DFT results

Within r²SCAN, vacancy-assisted Rh migration in RuAl (Pm-3m) (on Al's site, paired with a vacancy of Al) (remark: in the lowest pair an atom of Ru has filled the Al vacancy and left its own site empty) is found to have a Bader charge on Rh in the most stable configuration of -0.32 e, a local magnetic moment on Rh in the most stable configuration of 0.12 μ_B, a ΔV_rel (ground state) of -1.3 Å3, a minimum Rh-Ru distance in the ground state of 2.55 Å and a minimum Rh-Al distance in the ground state of 2.84 Å.

Within r²SCAN, Rh incorporated on the vanadium sublattice (Rh(V)) in VN (P-6m2) is found to have a QTAIM atomic charge q(Rh) of 0.50 e, a μ(Rh) of 0 μ_B, a relaxation volume of 3.4 Å3, a shortest rhodium-nitrogen distance of 2.08 Å and a shortest rhodium-vanadium distance of 2.60 Å.